Calculated properties

crystal & system & functional & remark & result \\
\hline
amorphous SiO2 with 4.1 OH per 100 Å² of surface & reaction [C11H19O2]* + Mo(CO)6 → [C11H19O2]Mo(CO)5* + CO at a full inhibitor layer of 2,2,6,6-tetramethyl-3,5-heptanedione (enol) (bound by Hthd + OH* → C11H19O2* + H2O; 1.4 per nm²), 1.45 nm² supercell, gas pressure 10 Pa & transition-state theory on ωB97M-V//r²SCAN+rVV10 & not checked against measurements; an unconfirmed saddle; one patch of a glass that a learned potential made; the reference layer relaxed to a lower form; the slab has a lower form; with estimated vibrations & common logarithm of the forward reaction rate coefficient (per second, from the adsorbed state) at 250 °C -7.4 \\
a-InGaZnO4 (low density, 5.53 g/cc) & O atom (bonded to 2 Ga and 1 Zn; 2.92 Å from the defect) at an O vacancy holding two H (charge +2; as one H on metal and a hydroxyl; the missing O was bonded to 2 In and 1 Zn; nearest metals In at 2.1 Å, In at 2.1 Å, Zn at 2.6 Å, Zn at 3.6 Å and Zn at 3.6 Å) & HSE06 on r²SCAN geometries & such values missed their lab check; a learned potential made the glass & ¹⁷O C_Q 5.25 MHz \\
bare Ru(0001) slab & reaction tBuCOOH → O2CtBu* + H* (by O-H scission; tBuCOOH = pivalic acid), slab cell with a surface area of 1.01 nm² & optB88-vdW//r²SCAN+rVV10 & not checked against measurements & energy change from isolated reactants to adsorbed products, surface annealed -2.11 eV \\
Σ67 (972)[-111] symmetric tilt grain boundary in bcc Mo & - & r2SCAN & not checked against measurements & separation energy 4.38 J/m^2 \\